Simulation summary

1. homogeneous gas-phase protolytic reaction between SiHCl$_{3}$ and HCl producing SiCl$_{4}$ and H$_{2}$: PW6B95-D3(BJ)//ωB97X-D3(BJ) (remark: the same calculation in ωB97M-V missed its lab check on activation energies) activation enthalpy ΔH‡ at 298 K for the singlet pathway from isolated reactants 168.7 kJ/mol
2. orthorhombic germanium selenide, Hf substitutional on Ge: r2SCAN+rVV10 QTAIM charge of the Hf atom with the defect in the +2 charge state 2.00 e, QTAIM charge of the Hf atom with the defect in the +1 charge state 1.83 e
3. the gas-phase dissociative ionization e⁻ + MgMeCl → MgMe + Cl⁺ + 2 e⁻: PBE0-D3(BJ)//ωB97X-D3(BJ) (remark: not checked against measurements) thermodynamic threshold energy at 0 K 17.73 eV
4. an isolated pair of neutral Rh and Tl atoms, lowest electronic state found, spin-unrestricted: scalar-relativistic r2SCAN expectation value of S² at a separation of 0.9 Å 0.00, expectation value of S² at a separation of 1 Å 2.02, expectation value of S² at a separation of 1.1 Å 2.44, expectation value of S² at a separation of 1.2 Å 2.05, expectation value of S² at a separation of 1.3 Å 0.00, expectation value of S² at a separation of 1.4 Å 0.00
5. amorphous In-Ga oxide (In:Ga = 1:1), O atom (bonded to 3 In and 1 Ga; 3.57 Å from the defect) at an O vacancy holding one H (charge -1; as H on metal; the missing O was bonded to 1 In and 2 Ga; nearest metals Ga at 1.9 Å, Ga at 2.0 Å, In at 2.2 Å, In at 3.1 Å and Ga at 3.2 Å): HSE06 on r2SCAN geometries (remark: such values missed their lab check; a learned potential made the glass; it may ionize in a larger cell; metals trap two of the electrons, and in HSE06 such forms are almost never as stable as charge +1) ¹⁷O quadrupole coupling C_Q (eQV_zz/h) 2.77 MHz
6. aqueous cleavage of the Si-O bond of SiH2(SiH3)-OH (a cluster model of silicon) by F⁻, 3 further explicit waters, etchant at 1 mol/L, associative path: PBE0-D3(BJ)/SMD//B3LYP-D4 (remark: this method missed its lab check; no saddle was found, so a constrained structure stands in for it) ΔG of TS1 for Si-F bond formation at 25 °C with respect to the separate reactants 47.6 kJ/mol, ΔG$_{TS2}$ (Si-O breaking + H transfer, T = 25 °C, relative to the free reactants) 81.2 kJ/mol
7. gaseous CH3CH(CH3)CH2CH(CH3)CH3: PBE0-D3(BJ) d$_{min}$(C-H) 1.090 Å, largest C-H bond distance 1.10 Å, shortest C–C bond 1.520 Å, longest C–C bond distance 1.53 Å
8. O vacancy with added NH near the a-Al$_{2}$O$_{3}$/a-In$_{3}$GaZn$_{2}$O$_{8}$ interface, 0.4 Å into the amorphous In3GaZn2O8 from interface 1: r²SCAN (remark: one site in one model; shallow levels aren't counted; includes a wider rearrangement of the stack) lowest-formation-energy charge state with the Fermi level at the valence band edge of amorphous In$_{3}$GaZn$_{2}$O$_{8}$ 3 e, equilibrium defect charge in the n-type limit, E$_{F}$ = E$_{C}$ of amorphous In$_{3}$GaZn$_{2}$O$_{8}$ 0.00 e
9. transition state of the gas-phase ligand exchange Pt(CH3)3Cp + SiH2Cl2 → Pt(CH3)2CpCl + SiH2ClCH3, singlet path: ωB97X-D3(BJ) bond-forming Si···C distance 1.89 Å, forming-bond Si-C Mayer BO 1.01
10. a free-standing (001) film of 12 cation layers cut from polar orthorhombic (Pca21) HfO2, polar axis c, 1×2 cell, with 1 × (O²⁻ added on the positive face and O²⁻ taken off on the negative face) per 52 Å² cell: r2SCAN+rVV10 (remark: not checked against measurements; the k-mesh can miss a band edge) electron affinity (EA) based on the bulk conduction band edge, on the face with positive polarisation charge 2.78 eV, bulk-based EA of the negatively polarized surface 2.73 eV
11. rutile germanium dioxide in P4$_{2}$/mnm, no. 136, Co substitutional on Ge, in its lowest form at each charge: HSE06 (remark: the supercell may bias an open shell's anisotropy; not checked against measurements) algebraically smallest eigenvalue of P$_{ij}$, the elastic dipole tensor, in the 0 charge state (positive if the crystal expands) -4.4 eV, intermediate principal elastic dipole component, charge 0 (sign convention: positive = expansive) -2.8 eV, elastic dipole tensor, max. principal value (q = 0, > 0 for expansion) -2.0 eV
12. clean Ge(100)-p(2×2) with buckled dimers, C atom (in C6H18HfN3; bonded to 3 H and N; one of 6 alike) of the adsorbed product of the step Hf(NMe2)4 → Hf(NMe2)3* + NMe2*, coverage 0.78 per nm²: PBEsol ΔSCF on r2SCAN+rVV10 geometries (remark: not checked against measurements; the product may have lower forms) C 1s binding energy minus that of C bonded to 3 H and one N in Hf(NMe2)4 gas -0.47 eV
13. gas-phase dissociation CoEt(CO)3 → CoEt(CO)2 + CO: B2GP-PLYP-D3(BJ)//ωB97X-D3(BJ) (remark: not checked against measurements) bond strength (BDE, 0 K) 1.53 eV
14. Ru(0001) with 1 ML of H in fcc sites, C atom (in C11H24HfN3, which has no bond to the surface; bonded to 3 H and N; 3.9 Å above the adsorbate-free surface's top heavy atom) of reacted HfCp(NMe2)3 (turned into C11H24HfN3 (with H from the slab, with no bond to the surface)), coverage 0.99 per nm²: r2SCAN on r2SCAN+rVV10 geometries (remark: other products may be lower; the hole is probably overscreened in this small cell; a charge-transfer final state, so the main line may lie higher) Q$_{Bader}$ of C (final state, incl. core-hole charge) -0.76 e, number of electrons gained by the adsorbate on core-hole formation from Bader analysis, which overestimates the charge transfer 0.46
15. zinc-blende GeSi in F-43m, O on Ge's site, ordered model, neutral, O relaxed off the site, like an interstitial beside a vacancy, 1e20 defects/cm³, 300 K, relaxation-time approximation: HSE06 (partly with r2SCAN force constants) + T-matrix and Boltzmann transport (remark: the same calculation in r2SCAN missed its lab check; from a small supercell, whose images affect the defect strongly; the real, disordered material conducts heat much less well) vibrational frequency below which modes carry 50% of the phonon heat flux 1.2 THz, phonon MFP Λ at κ$_{cum}$/κ$_{L}$ = 50% 920 nm
16. B6 Ni12 Y1 in R$\bar{3}$m, no. 166, r2SCAN structure: r2SCAN with spin–orbit coupling G/A (ballistic) across (0001) 0.573 ×10¹⁵ S/m², G/A (ballistic) across (10$\bar{1}$0) 0.519 ×10¹⁵ S/m², G/A (ballistic) across (11$\bar{2}$0) 0.510 ×10¹⁵ S/m², G/A (ballistic) across (10$\bar{1}$1) 0.540 ×10¹⁵ S/m²
17. gaseous Sn(SiH3)3⁺, singlet, cation of: tris(silyl)tin: ωB97X-D3(BJ) zero point energy (ZPE) 2.032 eV
18. Ga2 Mg1 in Pbam, no. 55, r2SCAN structure, axes c < a < b: r2SCAN + Boltzmann transport with a constant mean free path (remark: not checked against measurements) three-axis-averaged transverse orbital Δρ/ρ(0) at Bℓ = 100 T nm (ℓ the mean free path) 3.4 %, three-axis-averaged transverse orbital Δρ/ρ(0) at Bℓ = 1000 T nm (ℓ the mean free path) 69 %, longitudinal orbital MR ratio [ρ(B) − ρ(0)]/ρ(0) at Bℓ = 100 T nm, three-axis mean 1.5 %, longitudinal orbital MR ratio [ρ(B) − ρ(0)]/ρ(0) at Bℓ = 1000 T nm, three-axis mean 19 %
19. CH$_{3}$C(CH$_{3}$)NC* → CH$_{3}$C(CH$_{2}$)NC* + H* on Si-precovered Ni/Si-terminated NiSi(111) (13.0 Si/nm²), 1.16 nm² cell: rev-vdW-DF2 (remark: this method missed its lab check on clean surfaces' barriers; the surface itself rearranges) E$_{a}$,rev (from separately adsorbed products) 0.98 eV
20. polar orthorhombic (Pca21) ZrO2 with Ce on 6.25% of the cation sites, (111) film at 0% biaxial strain, one quasi-random Zr30Ce2O64 cell, single domain, axis 1 the long one and 3 along the polarization as counted from fluorite: LDA (remark: not checked against measurements) piezoelectric stress constant e33 -1.84 C/m2, piezoelectric stress constant e31 -1.11 C/m2, piezoelectric stress constant e32 -1.69 C/m2, piezoelectric stress constant e15 -0.12 C/m2, piezoelectric stress constant e24 0.79 C/m2
21. homogeneous gas-phase protolytic reaction between Co(CH$_{2}$CHCH$_{2}$)(CO)$_{3}$ and HCl producing CoCl(CO)$_{3}$ and CH$_{3}$CHCH$_{2}$: PBE0-D3(BJ)//ωB97X-D3(BJ) (remark: the same calculation in ωB97M-V missed its lab check on activation energies) enthalpy of activation at 298 K (triplet pathway, from separated reactants) 65.9 kJ/mol
22. gaseous Ta(NtBu)(NMe2), name: (tert-butylimido)(dimethylamido)tantalum: binary-encounter-Bethe (BEB) theory on Hartree-Fock orbitals with an ωB97M-V threshold (remark: not checked against measurements; Hartree-Fock's electronic state may differ from DFT's) total cross section for ionization by electron impact at 8 eV 0.947 Å², total cross section for ionization by electron impact at 10 eV 1.89 Å², total cross section for ionization by electron impact at 12 eV 3.27 Å², total cross section for ionization by electron impact at 15 eV 5.70 Å², total cross section for ionization by electron impact at 20 eV 11.1 Å², total cross section for ionization by electron impact at 30 eV 18.8 Å²
23. interstitial Li impurity in hydrogenated silicon carbonitride dielectric (amorphous SiCN:H, [H] = 39 at.%), charge +1, Fermi level at mid-gap, mean over cells' lowest sites: r2SCAN+rVV10 on r2SCAN geometries (remark: not checked against measurements; the glass is a bond-switching model; the glass settled further in some cells) solution energy relative to bulk Li -0.59 eV, E$_{sol}$ vs. isolated Li atom -2.21 eV
24. single Pt adatom on the Ni(111) surface: RPBE shortest interatomic distance to Ni at the equilibrium adsorption site (lowest in energy) 2.43 Å, z$_{ad}$ − z$_{top}$(clean) at the lowest-energy site 1.95 Å, atoms-in-molecules (AIM) charge at the lowest-energy site -0.39 e, magnitude of the adatom's Hirshfeld magnetic moment (spin only) at the lowest-energy site 0.40 μB, relative energy of the hcp site with respect to the fcc site 0.036 eV